Simulation summary

detailed balance with unit sticking on rev-vdW-DF2 gives N(CH3)3 adsorbed on Al/Cu-terminated η2-CuAl(001) (axes b < c < a) (remark: this method missed its lab check on binding energies) a log10(k_d/s⁻¹) for desorption at 200 °C of 4.7, a log10(k_d/s⁻¹) for desorption at 300 °C of 6.7 and a log10(k_d/s⁻¹) for desorption at 400 °C of 8.2.
detailed balance with unit sticking on RPBE//rev-vdW-DF2 predicts that AlH3 adsorbed on Al-terminated NiAl(100) (remark: the same calculation in rev-vdW-DF2 missed its lab check on binding energies) has a log10(k_d/s⁻¹) for desorption at 200 °C of -7.5, a log10(k_d/s⁻¹) for desorption at 300 °C of -3.3 and a log10(k_d/s⁻¹) for desorption at 400 °C of -0.3.
detailed balance with unit sticking on r2SCAN+rVV10//rev-vdW-DF2 predicts that Si-terminated HfSi(210) (lattice constants b < c < a) with adsorbed CO (remark: the same calculation in rev-vdW-DF2 missed its lab check on binding energies) has a log10(k_d/s⁻¹) for desorption at 200 °C of 0.9, a log10(k_d/s⁻¹) for desorption at 300 °C of 3.6 and a log10(k_d/s⁻¹) for desorption at 400 °C of 5.4.
detailed balance with unit sticking on r2SCAN+rVV10//rev-vdW-DF2 predicts that CH2NCCH adsorbate on Al/Cu-terminated θ-phase CuAl2(101) (remark: the same calculation in rev-vdW-DF2 missed its lab check on binding energies) has a log10(k_d/s⁻¹) for desorption at 200 °C of -12.6, a log10(k_d/s⁻¹) for desorption at 300 °C of -7.1 and a log10(k_d/s⁻¹) for desorption at 400 °C of -3.4.
detailed balance with unit sticking on optB88-vdW//rev-vdW-DF2 gives AlH2(Me-amd) adsorbed on Co(0001) (Me-amd: N,N'-dimethylacetamidinate) (remark: the same calculation in rev-vdW-DF2 missed its lab check on binding energies) a log10(k_d/s⁻¹) for desorption at 200 °C of -4.1, a log10(k_d/s⁻¹) for desorption at 300 °C of 0.0 and a log10(k_d/s⁻¹) for desorption at 400 °C of 2.9.
detailed balance with unit sticking on rev-vdW-DF2 gives Al(CH3)2F adsorbed on Al-terminated D023-ZrAl3(110) (remark: this method missed its lab check on binding energies; some starts fell apart, so it may be short-lived) a log10(k_d/s⁻¹) for desorption at 200 °C of 2.6, a log10(k_d/s⁻¹) for desorption at 300 °C of 5.3 and a log10(k_d/s⁻¹) for desorption at 400 °C of 7.1.
detailed balance with unit sticking on rev-vdW-DF2 predicts that PtF4 adsorbed on the Pt (111) facet (remark: this method missed its lab check on binding energies) has a log10(k_d/s⁻¹) for desorption at 200 °C of -11.7, a log10(k_d/s⁻¹) for desorption at 300 °C of -6.8 and a log10(k_d/s⁻¹) for desorption at 400 °C of -3.4.
detailed balance with unit sticking on rev-vdW-DF2 predicts that CH3CH2CH3 adsorbed on Al-terminated Ni2Al3(10-11) (remark: this method missed its lab check on binding energies) has a log10(k_d/s⁻¹) for desorption at 200 °C of 11.9, a log10(k_d/s⁻¹) for desorption at 300 °C of 12.3 and a log10(k_d/s⁻¹) for desorption at 400 °C of 12.6.